Computed values

Y2VMnC3 in C2/m, (31-2) surface by r²SCAN -> work function 3.23 eV
HfTa2CoB3 in Cmcm, (130) surface by r²SCAN -> work function 4.40 eV
rutile-type ruthenium(IV) oxide, (1 0 1)-oriented surface by r²SCAN -> work function 5.31 eV; vs expt.: RuO2 (P42/mnm): work function 4.9 eV
MgTi2CN2 in P-3m1, No. 164, (01-12)-oriented surface by r²SCAN -> work function 3.88 eV
NiAs-type CrSe in P63/mmc, (20-21) surface by r2SCAN+rVV10 -> work function 4.39 eV
YFeRu intermetallic in Imma, No. 74, (1 0 3)-oriented surface by r²SCAN -> work function 3.45 eV
Y12Fe2Ru3Pb intermetallic in Immm, No. 71, (1 0 0)-oriented surface by r²SCAN -> work function 2.90 eV
ZrTiVCrGe2 in P21/m, (101) surface by r²SCAN -> work function 3.92 eV
Nb2Mn3Be intermetallic in R-3m, No. 166, (20-25)-oriented surface, spin polarisation off by GGA-PBEsol -> work function 4.18 eV
Th2Mn3Al intermetallic in R-3m, No. 166, (10-11)-oriented surface by r²SCAN -> work function 2.97 eV
Mn2RhIr intermetallic in Cmmm, No. 65, (2 0 1)-oriented surface by r²SCAN -> work function 4.66 eV
zinc tin antimonide (ZnSn2Sb2) in C2/m, No. 12, (1 1 1)-oriented surface by r2SCAN+rVV10 -> work function 4.73 eV